DFT results

Task: estimate the MACE-MPA-0 (machine-learned potential) result for Nb2C (niobium hemicarbide) (space group P-3m1, no. 164).
Answer: volume per atom 14.1 Å³/atom

Task: estimate the r²SCAN result for La2Y2GePTe2 (space group Cmm2, no. 35) ((2+2) SL).
Answer: N(E) within ~0.4 eV of E_F 0.290 states/eV per atom

Task: estimate the WC result for LaNi2In (space group Pmma, no. 51).
Answer: N(E) within ~0.4 eV of E_F 0.677 states/eV per atom

Task: estimate the PBEsol result for α-ditantalum carbide (space group P-3m1, no. 164).
Answer: elastic tensor component C33 522.4 GPa, elastic tensor component C44 137.6 GPa, isotropic Poisson ratio (VRH) 0.269, speed of sound (longitudinal, polycrystalline) 5.571 km s⁻¹, transverse elastic wave velocity in the polycrystal 3.132 km s⁻¹ and θ_D^el 434.6 K

Task: estimate the LDA result for Nb2Pd (space group I4/mcm).
Answer: N(E) within ~0.4 eV of E_F 1.013 states/eV per atom

Task: estimate the RPA@r2SCAN result for Al2PBi (space group R-3m, no. 166).
Answer: formation energy per atom -0.14 eV/atom

Task: estimate the PET-OMAD-S (machine-learned potential) result for ordered Hf2OsAl1.5In1.5 (space group P-6m2, no. 187) ((1+1) SL).
Answer: volume per atom 18.1 Å³/atom

Task: estimate the MACE-MPA-0 (machine-learned potential) result for Cu2CrSbTe4 (space group R-3m) (1 + 1 superlattice).
Answer: volume per atom 31.8 Å³/atom

Task: estimate the HSE06 result for Hf2Zr2RuRh3 (space group Amm2, no. 38) ((1+1) SL) (remark: doubtful: it includes the strain energy of another functional's geometry).
Answer: formation energy per atom -1.01 eV/atom

Q: What does PBEsol give for RuCoCuGa (space group P4mm, no. 99)?
A: The theoretical density is 10.04 g/cm3, the mean distance to the closest neighbouring atom is 2.482 Å, the unit-cell parameter a is 2.926 Å, the cell length c is 5.663 Å and the mean Ga–neighbor distance (14 nearest neighbors) is 2.677 Å.

Q: What does r²SCAN give for MgCdZn2Se4 (space group Pmm2)?
A: The volume per atom is 25.0 Å³/atom.

Q: What does r²SCAN give for Hf6FeSe2 (space group P-62m, no. 189)?
A: The N(E) within ~0.4 eV of E_F is 0.609 states/eV per atom.